Computed values

Calculations on an O atom (neighbours Ga at 1.83 Å (which has 4 O), Ga at 1.84 Å (4 O), Zn at 2.02 Å (4 O)) in amorphous GaZnO_x (Ga/Zn = 2/1) (defect-free, quenched sample 7, 1 eV broadening, energy scale calibrated to ZnO's measured peak) with LAK with a full core hole on r2SCAN geometries (remark: not checked against measurements; a learned potential made the glass) yield an oxygen K-shell absorption cross-section σ at the spectrum's only peak of 1.21 Mb. With r2SCAN with half a core hole, we obtain for an O atom (neighbours Zn at 1.93 Å (which has 5 O), Zn at 2.02 Å (4 O), Zn at 2.09 Å (5 O), In at 2.17 Å (6 O)) in amorphous 2:1:3 indium-gallium-zinc oxide (defect-free, quenched sample 4, 1 eV broadening, energy scale calibrated to ZnO's measured peak) (remark: not checked against measurements; a learned potential made the glass) an oxygen K-shell absorption cross-section σ at the spectrum's only peak of 1.41 Mb. Calculations on an O atom (neighbours In at 2.06 Å (which has 5 O), Zn at 2.07 Å (5 O), In at 2.19 Å (6 O), In at 2.55 Å (6 O)) in non-crystalline InGaZnO$_{4}$ formed by cooling at 3 kelvin per picosecond (defect-free, quenched sample 6, 1 eV broadening, energy scale calibrated to ZnO's measured peak) with r2SCAN with half a core hole (remark: not checked against measurements; a learned potential made the glass) yield an O K-edge absorption cross section at the 1st of 4 peaks of 1.11 Mb, an absolute height of the 2nd of 4 peaks in the oxygen K-edge absorption spectrum of 0.99 Mb, a maximum cross-section of the 3rd of 4 peaks in the O K-edge absorption spectrum of 0.47 Mb and an O K-edge absorption cross section at the 4th of 4 peaks of 0.46 Mb. With LAK with a full core hole on r2SCAN geometries, we obtain for an O atom (neighbours Zn at 2.01 Å (which has 5 O), In at 2.10 Å (6 O), In at 2.18 Å (6 O), In at 2.23 Å (6 O)) in amorphous InZnO_x (In/Zn = 2/1) (defect-free, quenched sample 4, 1 eV broadening, energy scale calibrated to ZnO's measured peak) (remark: not checked against measurements; a learned potential made the glass) an O K-edge absorption cross section at the 1st of 2 peaks of 0.80 Mb and an absolute height of the 2nd of 2 peaks in the oxygen K-edge absorption spectrum of 0.95 Mb.